[DFT (PBEsol)] SnPt2S2Te2Se2, free-standing 2D crystal: mixing energy relative to isostructural SnPt2S2Se4 and SnPt2S2Te4 sheets = 3.788 meV atom⁻¹